Calculated properties

1. hydroxylated α-Al2O3(0001), with 15.3 bridging OH per nm², C atom (in C4H10O2Sb; bonded to 2 H, O and C; one of 2 alike) of the adsorbed product of the step O-H* + Sb(OEt)3 → O-Sb(OEt)2* + EtOH, coverage 0.73 per nm²: HSE06 ΔSCF on r²SCAN+rVV10 geometries (remark: its lab check passed, but had no case like this; the product may have lower forms; less sure, as electrons probably drifted into a level that the hole pulls down) EB(C 1s) (adsorbate-free surface E_vac = 0, calibrated to one experimental line) 290.44 eV
2. MgZnSe2 in P-4m2, Mn on Mg's site, an ordered alloy: HSE06 (remark: a charge may not be stable; this method missed its lab check) highest stable charge state 1 e, minimum stable charge state 0.00 e
3. argutite (GeO2), substitutional Al impurity at the Ge site paired with a substitutional Ga impurity at the Ge site, ground-state structure at each charge state q: HSE06 (remark: the supercell may bias an open shell's anisotropy; not checked against measurements) lowest eigenvalue of the elastic dipole tensor in charge state 0 (positive for lattice expansion) -2.4 eV, median of the three elastic dipole tensor eigenvalues for the defect with charge 0 (positive when the crystal tends to expand) 8.4 eV, largest principal value of the elastic dipole tensor in charge state 0 (positive for lattice expansion) 14.2 eV
4. zinc-blende SiGe in No. 216, substitutional Co impurity at the Si site, an ordered alloy, charge -2, spin 3/2, about Td symmetry, nucleus: Ge with 4 Si at 2.39 to 2.41 Å, 6.05 Å from the atom with the most spin, mean of 12 alike: DD-PBE0 on HSE06 geometries ∫(ρ↑ − ρ↓) dV over the atom's Voronoi cell 0.014 electrons
5. freestanding (001)-oriented Hf0.5Zr0.5O2 thin film 6 cation layers thick, cut from the ferroelectric orthorhombic Pca2_1 phase, polar axis c, Hf and Zr in alternate planes, 1×2 cell, with 2 × (OH⁻ added on the positive face and H⁺ added on the negative face), doped with 1 Ce for Hf per 53 Å² cell, dopants in the middle layers: r²SCAN+rVV10 (remark: not checked against measurements; sensitive to the arrangement of H; its sign can depend on which middle layer the dopants took) vacuum-level step change ΔΔE_vac (doped minus undoped, positive minus negative side of the polarisation) 0.14 eV
6. m-ZrO2, substitutional Ga impurity at the Zr site paired with a substitutional La impurity at the Zr site, charge -1, spin 1/2, about C1 symmetry, nucleus: Zr with 7 O at 2.07 to 2.22 Å, 2.18 Å from the atom with the most spin: r²SCAN on HSE06 geometries (remark: this charge is never the stable one) quadrupolar coupling constant of ⁹¹Zr -20.0 MHz, ∫(ρ↑ − ρ↓) dV over the atom's Voronoi cell -0.006 electrons
7. Nb in No. 229, substitutional Ir atom: RPBE (remark: the same calculation in PBEsol missed its lab check) trace of the relaxation volume tensor -5.7 Å³, formation energy sensitivity to equibiaxial tensile strain in the (110) plane, ∂E_form/∂ε 30 meV/%, formation energy change per unit tensile strain under [100] uniaxial stress 17 meV/%
8. gas-phase dissociative ionization e⁻ + VCl3(OSiMe3) → VCl3 + OSiMe3⁺ (rearranged) + 2 e⁻: B2GP-PLYP-D3(BJ)//ωB97X-D3(BJ) (remark: not checked against measurements) minimum energy thermochemically required for the reaction at 0 K 10.32 eV
9. In2O3 in the amorphous phase, In atom (with a share of the trapped electrons; neighbours O at 2.06, 2.24, 2.24 and 2.38 Å; nearest metal In at 3.19 Å; 3.72 Å from the defect) at interstitial H (charge -1; as a hydroxyl; nearest metals In at 2.6 Å, In at 2.7 Å, In at 2.7 Å, In at 2.8 Å and In at 2.9 Å): HSE06 on r²SCAN geometries (remark: such values missed their lab check, which had only other elements; a learned potential made the glass; it may ionize in a larger cell; metals trap two of the electrons, and in HSE06 such forms are almost never as stable as charge +1; includes a lasting rearrangement of the glass) ¹¹⁵In C_Q -307 MHz, ηQ 0.35
10. Ru in No. 194, freestanding 1.17-nm-thick (10-10)-oriented thin film, 10-atomic-layer film, two Ru-terminated surfaces, each with a first interlayer distance of 0.78 Å as cleaved, 8.7 Cl adatoms per nm² in an ordered array on the upper one: PBEsol on rescaled r²SCAN geometries (remark: this method missed its lab check on elements' work functions) work function Φ averaged over both faces 4.97 eV
11. O-enriched TiN(001)/monoclinic ZrO2(010)/TiN(001) heterostructure (O excess of 5.5 nm⁻²), added Cl atom (bonded to 1 Ti at 2.48 Å and 2 Zr at 2.57 to 2.74 Å; 2.3 Å into the monoclinic ZrO2(010) from the electrode's outer plane) at interstitial Cl (2.3 Å into the monoclinic ZrO2(010) from the electrode's outer plane) in a stack: r2SCAN (remark: one small model of the interface) ground-state Bader charge of Cl -0.66 e, number of extra electrons on the core-ionised atom in bands within approximately 1 eV of the Fermi level 0.00
12. B1 MgO with 4 substitutional Ba on the Mg sublattice per 16-formula-unit supercell, one SQS supercell relaxed to zero stress, P1 symmetry, pseudocubic a ≤ b ≤ c: LDA (remark: not checked against measurements; the rock-salt cell is probably only metastable; the rock-salt cell is partly reconstructed; includes local shifts around the defects) mean Mg polar displacement along the a axis 0.063 Å, average b-axis polar displacement of magnesium atoms 0.255 Å, polar displacement parallel to c averaged over magnesium sites 0.202 Å, ionic contribution to the polarization based on formal charges 29.2 μC/cm²
13. pristine (10-10) facet of β-phase Si3N4, C atom (in C5H7O2; bonded to O and 2 C; one of 2 alike) of reacted acetylacetone (enol) (split into C5H7O2 (on Si) and H (on N)), surface coverage 0.76 nm⁻²: HSE06 ΔSCF on r²SCAN+rVV10 geometries (remark: not checked against measurements; other products may be lower; less sure, as electrons probably drifted into a level that the hole pulls down) core-level C 1s binding-energy shift relative to C bonded to O and 2 C in gaseous Hacac, C-O 1.25 Å, C-C 1.43 to 1.50 Å -0.02 eV
14. In-Ga-Zn oxide (amorphous, 1:1:2 metal atomic ratio), O atom (neighbours Ga at 1.86 Å (which has 4 O), Zn at 2.07 Å (4 O), Zn at 2.19 Å (4 O), In at 2.20 Å (5 O); 2.89 Å from the defect) at an O vacancy (charge 0; the missing O was bonded to 1 In, 1 Ga and 2 Zn; nearest metals Zn at 1.8 Å, In at 1.9 Å, Zn at 1.9 Å, Ga at 2.5 Å and Zn at 3.4 Å), 1 eV line broadening, absolute energy scale set by the measured peak of ZnO: LAK with a full core hole on r²SCAN geometries (remark: such values missed their lab check; a learned potential made the glass) O K-edge absorption onset at a cross section of 0.25 Mb 532.30 eV, center of gravity of the O K-edge absorption from 528 to 548 eV 537.89 eV, O K-edge NEXAFS peak position (1st of 2) 533.7 eV, E_peak (O K-edge XAS, 2nd of 2 peaks) 535.6 eV
15. clean Pt(111), ordered monolayer of the carboxylic acid C12H22O2 (R-COOH → RCOO* + ½ H2, R = undec-10-enyl), molecules packed at 4.28 per nm², 2 to a cell: rev-vdW-DF2 number of gauche defects in the tails 0 per cell, avg. no. of bonds to substrate 2 per molecule, mean bond length between adsorbate O and surface Pt 2.12 Å
16. cyclo[CH2CH2CH2CH2CH2] adsorbed on Rh(100): detailed balance with unit sticking on r²SCAN+rVV10//rev-vdW-DF2 (remark: the same calculation in rev-vdW-DF2 missed its lab check on binding energies) log10 of the thermal desorption rate constant k_des in s⁻¹ at 200 °C 7.1, log10 of the thermal desorption rate constant k_des in s⁻¹ at 300 °C 8.7, log10 of the thermal desorption rate constant k_des in s⁻¹ at 400 °C 9.7
17. bare monoclinic HfO2(001), ordered monolayer of the carboxylic acid C7HF5O2 (R-COOH → RCOO* + H*, R = pentafluorophenyl, H* on a surface anion): optB88-vdW on rev-vdW-DF2 geometries (remark: this kind of calculation missed its lab check; at one density or more, includes a rearrangement of the surface; at one density or more, the reference surface relaxed to a lower form) coverage Γ of lowest E per molecule (tested at 1.9, 2.53 and 3.79) 1.90 molecules/nm²
18. SiH2N(C(CH3)(NCH3))(CH3)* → SiHN(C(CH3)(NCH3))(CH3)* + H* on the Co/Si-terminated CoSi2(110) surface: r²SCAN+rVV10//rev-vdW-DF2 (remark: the same calculation in rev-vdW-DF2 missed its lab check) activation barrier relative to the adsorbed reactant 0.09 eV
19. zinc-blende ZnTe, substitutional Ge impurity at the Zn site, ground-state structure at each charge state q: DD-r²SCAN (remark: not checked against measurements) relaxation volume for q = +1, EF at the VBM 14.4 Å³, relaxation volume ΔV_rel of the +1 charge state, Fermi energy at the conduction band edge 31.3 Å³, strain derivative of the defect formation energy, dE_f/dε, for biaxial tension in the (001) plane, q = +1, EF at the VBM -42 meV/%, slope of defect formation energy vs. tensile strain, uniaxial stress along [110], charge +1, Fermi level at the valence band edge -21 meV/%
20. zinc-blende GaAs in F-43m, C on As's site next to a vacancy of Ga, net spin 0 μB at charge 0 and 1 μB at charge -1, in a metastable form at charge -1: DD-r²SCAN (remark: the same atoms are lower as another defect; the pair isn't bound at some charges) trap level Et − Ev (0/−) 1.08 eV, trap depth Ec − Et (0/−) 0.27 eV
21. diffusion of the pair of substitutional Cu and a vacancy on Ti sites along the Σ11 (113)[1-10] symmetric tilt grain boundary in rock-salt TiN: r2SCAN (remark: not checked against measurements) activation energy for migration along [1-10] 1.93 eV, activation energy for migration along [33-2] 2.48 eV, excess migration barrier over bulk for the easiest direction -0.98 eV, migration barrier in the easiest direction minus the bulk's, plus the segregation energy -3.07 eV
22. In-Ga-Zn oxide (amorphous, 1:4:1 metal atomic ratio), O atom (bonded to 2 Ga and 2 Zn; 2.92 Å from the defect) at an O vacancy holding two H (charge +2; as one H on metal and a hydroxyl; the missing O was bonded to 3 Ga and 1 Zn; nearest metals Ga at 1.8 Å, Ga at 2.0 Å, Ga at 2.4 Å, Zn at 2.7 Å and Ga at 3.5 Å): LAK on r²SCAN geometries (remark: such values missed their lab check; a learned potential made the glass) ¹⁷O quadrupolar coupling constant C_Q 2.85 MHz
23. perovskite BaTiO3 with 1 Ti replaced by Ta and 1 O by N in a supercell of 8 formula units, lowest-energy ordering found, stress-free Cm structure, pseudocubic setting with a ≤ b ≤ c, clamped single-domain response at 0 K: LDA (remark: the same calculation in r2SCAN+rVV10 missed its lab check; the cell is polar, so this may be a frozen ferroelectric's response) smallest principal component of the static permittivity tensor 54.6, intermediate principal value of the static permittivity tensor 77.5, largest principal zero-frequency dielectric constant 98.5
24. Ge-I, substitutional Al atom paired with a substitutional N atom, at the measured lattice, charge -2, Cs symmetry, local vibrational mode: the highest of 5, shared by the defect's N and Al: RPBE (remark: the cell may be too small) harmonic vibrational frequency (64-site supercell, single k-point) 634 cm⁻¹
25. hafnon (HfSiO4), substitutional F impurity at the O site paired with a substitutional P impurity at the Si site, charge +1, spin 1/2, about Cs symmetry, nucleus: O with 1 P at 1.54 Å and 2 Hf at 2.26 Å, 1.54 Å from the atom with the most spin: HSE06 (remark: this charge is never the stable one) p-orbital spin population in the atom's PAW sphere 0.064 electrons
26. H adsorbed on clean cubic TaN(100), coverage 20.8 nm⁻², reaction H(g) → H(surface), periodic surface cell, 0.77 nm² in area: RPBE//r²SCAN+rVV10 (remark: not checked against measurements; a rebuilt layer, which a real surface needn't reach; r2SCAN+rVV10's magnetism here may be an artefact; the slab may be too thin; the starting surface has a lower form) mean reaction energy between zero coverage and this coverage -2.61 eV
27. amorphous In-Zn oxide (In:Zn = 5:1), O atom (bonded to 3 In and 1 Zn; to 4 In without the defect; 3.18 Å from the defect) at interstitial H (charge -1; as H on metal; nearest metals In at 1.9 Å, In at 1.9 Å, In at 3.2 Å, In at 3.2 Å and In at 3.5 Å): LAK on r²SCAN geometries (remark: such values missed their lab check; a learned potential made the glass; usually not the lowest form at this charge; includes a lasting rearrangement of the glass) ¹⁷O quadrupolar coupling constant C_Q 3.02 MHz
28. thermal ALD of TiSi2 on Si/Ti-terminated C54-TiSi2(131) (axes a < b < c) from Ti(N(CH3)2)2Cl2, then SiH3N(CH3)2, doses: 10 Pa for 2 s then 100 Pa for 10 s, with 5 s purges: a mean-field microkinetic model on optB88-vdW//rev-vdW-DF2 (worse than guessing on published processes) (remark: this model missed its lab check; growth from the precursor alone may be false; the model has no sink for the precursor's carbon, so any that stays limits growth; saturation is unsure, as dense layers rebuild the surface; no growth of TiSi2, with solid C favoured; that may be false, as this functional puts deposition too far uphill) net growth per cycle (GPC) of Si at 200 °C 0.00 atoms/nm², net growth per cycle (GPC) of Ti at 200 °C 0.00 atoms/nm², net growth per cycle (GPC) of Si at 300 °C 0.020 atoms/nm², net growth per cycle (GPC) of Ti at 300 °C 0.0098 atoms/nm²
29. HfZrO4 in No. 7, substitutional Sr impurity at the Hf site paired with a substitutional Ti impurity at the Hf site, ordered alloy, ground-state structure in each charge state: HSE06 (remark: the pair may not be bound; the supercell may bias an open shell's anisotropy; its two charges lie on unlike sites or axes; it may have changed its form; not checked against measurements) ε(-3/-4) − E_VBM at +2% biaxial (001) strain 5.382 eV
30. aqueous [Ta(C2O4)2(OH)2(H2O)]⁻ ion, pentagonal bipyramidal, singlet, ligand bound by 4 carboxyl O; ligand, in any protonation state: oxalate: ωB97M-V/SMD//B3LYP-D4 with no outer waters HOMO level -10.234 eV, LUMO eigenvalue (state may have diffuse character) 0.046 eV, continuum solvation energy -295.4 kJ/mol, dipole moment (origin at the center of mass) 17.55 D
31. tetragonal (P42/nmc) Hf0.5Zr0.5O2 with Pr on 6.25% of the cation sites and compensating vacancies on 1.56% of the O sites, stress-free, one quasi-random Hf15Zr15Pr2O63 cell: PBEsol (remark: the same calculation in r2SCAN+rVV10 missed its lab check; the tetragonal cell is distorted, and is tetragonal only on average) energy relative to the polar orthorhombic Pca2_1 phase 16.8 meV per formula unit
32. Mg in place of Zn paired with a vacancy of O at the 180° domain wall on (21-30) in wurtzite ZnO, an IDB* with a kink every 2½ cells, whose step moves those kinks, charge 0, defect at (0.333, 0.667, 0) and (-0.333, 0.333, 0) of the non-polar parent's cell, one defect per 89 Å² of wall: r²SCAN+rVV10 d_min(Mg) at the lowest-energy domain-wall site 1.93 Å, q_Bader(Mg) at the most stable domain-wall site 1.71 e, smallest Mg bond length, lower-energy domain 1.94 Å, Bader charge on Mg in the energetically favored domain 1.71 e